DFT results

According to GGA-PBEsol, a (001)-oriented orthorhombic MoMg₃N₃ surface [Cmcm] (slab thickness = 8.9 Å) has a work function of 3.3 eV.
At the HSE level, a neutral Al antisite on the Rh site (site 4 of 5) in tetragonal AlCuRh₁₄ [P4/mmm] (32-atom cell, chemical potentials of the pure elements) (remark: doubtful: it includes the strain energy of another functional's geometry) shows a formation energy of -2.6 eV.
According to r²SCAN, orthorhombic BiSc₄Te₃ [Pmm2] has a theoretical band gap of 0.0 eV.
At the HSE level, triclinic Co₆W₃Ta [P1] (remark: doubtful: it includes the strain energy of another functional's geometry) shows an energy of mixing from Ta2Co3 and W2Co3 in the Fdd2 structure of -3.124 meV/atom.
According to TM, Li4Sr2AsPH2 [Amm2] has a formation energy of -0.8 eV/atom.
According to r²SCAN+D3(BJ)-ATM, a neutral P monovacancy (site 1 of 2) in monoclinic Al₅P₃As₂ [C2] (30-atom cell, chemical potentials of the pure elements) (remark: doubtful: it includes the strain energy of another functional's geometry) has a formation energy of 4.9 eV.
At the r²SCAN level, Sn substituting for Bi (site 1 of 2) in hexagonal BiInNi₂ [P6̄m2] (1/9 substitution) shows a lattice constant a of 5.353 Å, a lattice constant c of 8.624 Å, a mean distance from the doped site to its 6 nearest neighbours of 2.627 Å and a change in volume per atom of -0.690 %.
At the HSE level, hexagonal Mg₆Ba₂Si₃ [P6̄2m] shows a theoretical band gap of 0.0 eV.
At the HSE level, Ba2Mn2Al5In [I4/mmm] shows a formation energy of 0.2 eV/atom.
According to HLE17, a (100)-oriented tetragonal AgBGeO₄ surface [I4̄] (slab thickness = 12.1 Å) has an ionization energy of 6.8 eV.
At the r²SCAN level, a (101)-oriented tetragonal Al₄Ir₅Mo surface [P4/mmm] (slab thickness = 5.7 Å) shows a mean distance to the nearest neighbour of 2.481 Å, a distance between the film's outermost nuclei of 5.538 Å and a shortest distance between two atoms of 2.436 Å.
At the r²SCAN level, a neutral Mo monovacancy in tetragonal Cu₂Co₂MoTi₃ [P4mm] (32-atom host supercell) shows a density of states within about 0.4 eV of the Fermi level of 0.677 states/eV per atom, a spin polarisation near the Fermi level of -16.67 %, a net spin moment of the cell of 8.046 μB and a largest spin moment on one atom of 1.473 μB.
At the LDA+SOC level, a (100)-oriented monoclinic NiPdCo surface [C2/m] (slab thickness = 5.3 Å) (remark: doubtful: it includes the strain energy of another functional's geometry) shows a surface energy of 2.2 J/m2.
At the MACE-MPA-0 (machine-learned potential) level, a (112̄0)-oriented trigonal NiCo₂Ti₂Si₄ surface [P3̄m1] (slab thickness = 7.6 Å) shows a surface energy of 1.7 J/m2.
At the HSE level, a neutral As monovacancy in trigonal Cu₂YAs₂ [P3̄m1] (30-atom host supercell) shows a density of states within about 0.4 eV of the Fermi level of 0.265 states/eV per atom.
At the r²SCAN+rVV10+SOC level, a neutral Sc antisite on the In site (site 1 of 2) in monoclinic GaInScN₃ [C2] (36-atom cell, chemical potentials of the pure elements) (remark: doubtful: it includes the strain energy of another functional's geometry) shows a formation energy of -4.4 eV.